Calculated properties

Task: estimate the r²SCAN+rVV10 result for Pr<sub>3</sub>RhTe<sub>4</sub> (I-42d).
Answer: volume per atom 29 Å^3/atom

Task: estimate the r²SCAN+rVV10 result for KYHfTiO6 (P21/c).
Answer: volume per atom 13 Å^3/atom

Q: What does PBE0 give for BaLa<sub>2</sub>UO<sub>7</sub> (Cmcm)?
A: The volume per atom is 17 Å^3/atom.

Task: estimate the r²SCAN+rVV10 result for La5AgS8 (I-4).
Answer: volume per atom 23 Å^3/atom

Q: What does r2SCAN give for TiNbIr<sub>2</sub>B<sub>5</sub> (P-3m1)?
A: The volume per atom is 10 Å^3/atom.

Task: estimate the r2SCAN result for lanthanum scandium gallium garnet (Ia-3d).
Answer: volume per atom 13 Å^3/atom

Task: estimate the r2SCAN result for ScZr<sub>2</sub>N<sub>2</sub>Te (P6<sub>3</sub>/mmc).
Answer: volume per atom 15 Å^3/atom

Task: estimate the r2SCAN result for Li<sub>12</sub>Sn<sub>4</sub>H (Pm) (non-spin-polarized).
Answer: volume per atom 17 Å^3/atom

Q: What does HSE06 give for La8Bi7IO32 (P1)?
A: The volume per atom is 15 Å^3/atom.

Q: What does r2SCAN give for TlLa<sub>2</sub>O<sub>2</sub> (I4/mmm)?
A: The volume per atom is 24 Å^3/atom.

Q: What does r2SCAN give for CuGa5O8 (F-43m)?
A: The volume per atom is 10 Å^3/atom.

Q: What does r2SCAN give for GaAsSe (Pbam)?
A: The volume per atom is 26 Å^3/atom.

Task: estimate the PBEsol result for CsPd2AlGe (P4/nmm).
Answer: volume per atom 26 Å^3/atom

Q: What does HSE06 give for Sr3SnTe4 (Cmmm)?
A: The volume per atom is 36 Å^3/atom.

Task: estimate the r²SCAN+rVV10 result for Mg3Zn12GeF32 (C2).
Answer: volume per atom 11 Å^3/atom

Q: What does r²SCAN+U give for Cs15Na5CoMo9O40 (P1)?
A: The volume per atom is 20 Å^3/atom.